TiIr (P4/mmm) by GGA-PBEsol => mean density of states in a window of roughly ±0.4 eV centred on E_F 0.925 states/eV per atom